crystal & system & theory & remark & 298 K reaction enthalpy [eV] \\
\hline
reaction Ru(CH2CHCHCH2)(PhEt)(g) + 24 N2O(g) → Ru(s) + 12 CO2(g) + 8 H2(g) + 24 N2(g) & PhEt: ethylbenzene & ωB97M-V with measured sublimation enthalpies & this method missed its lab check & -72.42 \\
the reaction Ni(acac)2(g) + SiH2Cl2(g) → NiSi(s) + 3 C2H2(g) + 4 CO(g) + 4 H2(g) + 2 HCl(g) & acac: acetylacetonate & ωB97M(2) with measured sublimation enthalpies and rev-vdW-DF2's formation energy of the solid & the same calculation in ωB97M-V missed its lab check & 11.28 \\
reaction Mo(CH2CHCH2)Cp(CO)2(g) + 16/3 O3(g) → Mo(s) + 8 CO2(g) + 2 CO(g) + 5 H2(g) & - & CCSD(T) with measured sublimation enthalpies & - & -41.57 \\
reaction TiI4(g) + 2 Si2H6(g) → TiSi2(s) + 2 SiI2(g) + 6 H2(g), per TiI4 consumed & - & CCSD(T) with measured sublimation enthalpies and rev-vdW-DF2's formation energy of the solid & - & 1.75 \\
the reaction MoF5(g) + 13/4 SiH3Cl(g) → MoSi2(s) + 5/4 SiF4(g) + 13/4 H2(g) + 13/4 HCl(g) & - & CCSD(T) with measured sublimation enthalpies and rev-vdW-DF2's formation energy of the solid & - & -7.52 \\
the reaction RhH(PF3)4(g) + 23/2 CH3CH(CH3)OH(g) → Rh(s) + 23/2 CH3C(CH3)O(g) + 4 PH3(g) + 12 HF(g) & - & CCSD(T) with measured sublimation enthalpies & - & 14.31 \\
reaction 5/2 [Al(N(CH3)2)3]2(g) + TiI4(g) → TiAl(s) + 4 Al(N(CH3)2)2I(g) + 7/2 HN(CH3)2(g) + 7/2 CH3NCH2(g) & - & ωB97M(2) with measured sublimation enthalpies and rev-vdW-DF2's formation energy of the solid & the same calculation in ωB97M-V missed its lab check & 10.16 \\
reaction Ir(C2H4)2Cp(g) + 5/2 CH3CH(CH3)OH(g) → Ir(s) + 5/2 CH3C(CH3)O(g) + 9/2 C2H4(g) & - & ωB97M-V with measured sublimation enthalpies & this method missed its lab check & 1.53 \\
reaction NbF5(g) + 9/2 SiH3N(CH3)2(g) → NbSi2(s) + 9/2 CH3NCH2(g) + 5/2 SiF2(g) + 9 H2(g) & - & ωB97M(2) with measured sublimation enthalpies and rev-vdW-DF2's formation energy of the solid & the same calculation in ωB97M-V missed its lab check & 5.60 \\
reaction Ti(N(CH3)2)2Cl2(g) + 15/4 [AlH(CH3)2]2(g) → Al3Ti(s) + 2 Al(N(CH3)2)(CH3)2(g) + 2 Al(CH3)2Cl(g) + 1/2 AlH2(CH3)(g) + 13/2 CH4(g) & - & ωB97M-V with measured sublimation enthalpies and rev-vdW-DF2's formation energy of the solid & this method missed its lab check & -2.96 \\
reaction Ir(C2H4)2Cp(g) + AlI3(g) + 1/2 H2(g) → IrAl(s) + CpH(g) + 2 C2H4(g) + 3/2 I2(g) & - & CCSD(T) with measured sublimation enthalpies and rev-vdW-DF2's formation energy of the solid & - & 1.57 \\
reaction Ru(Me-amd)2(CO)2(g) + 3 [AlH(CH3)2]2(g) → RuAl6(s) + 2 CH3CHNCH3(g) + CH2NH(g) + HCN(g) + 2 CO(g) + 3 H2(g) + 12 CH3(g) & Me-amd: N,N'-dimethylacetamidinate & CCSD(T) with measured sublimation enthalpies and rev-vdW-DF2's formation energy of the solid & - & 23.35 \\